r²SCAN gives tetragonal ZnPd5Se in #123 a shear modulus of 52 GPa and a Young's modulus of 140 GPa.
r²SCAN gives monoclinic PdZnCu2O4 in #15 a largest atomic moment of 0.58 μB, a magnetisation of 0.00 T and a lead of parallel spins over the best other order of -24.3 meV per magnetic atom.
r2SCAN+rVV10 gives Na2Nb4O7(SeO3)4 in P-1 a formation energy of -2.0 eV per atom.
r²SCAN predicts that Na2HgCd in F-43m has a formation energy of -0.2 eV per atom.
r²SCAN predicts that orthorhombic MoW3Si8 in #21 has a net magnetic moment of 0.0 μB per atom.
r2SCAN+rVV10 predicts that orthorhombic Eu4Cl7F in #31 has a volume of 23 Å³ per atom.
r²SCAN predicts that monoclinic PtMgBi2O6 in #14 has a volume of 13 Å³ per atom.
r2SCAN+rVV10 gives monoclinic Ag2CsPS4 in #5 a net magnetic moment of 0.0 μB per atom.
r2SCAN+U+rVV10 gives orthorhombic dicalcium ferrite in #26 a lead of parallel spins over the best other order of -227 meV per magnetic atom.
r2SCAN+U gives rhombohedral VMnKO4 in #161 a largest atomic moment of 3.96 μB, a magnetisation of 0.00 T and a lead of parallel spins over the best other order of -5.6 meV per magnetic atom.
r²SCAN gives trigonal Th3Gd2O9 in #164 a formation energy of -4.0 eV per atom.
r²SCAN predicts that CoRh2Pt2 in I4/mmm has a density of 15.64 g/cm³, a cohesive energy of 5.47 eV/atom and a states at Fermi level of 1.204 per eV per atom.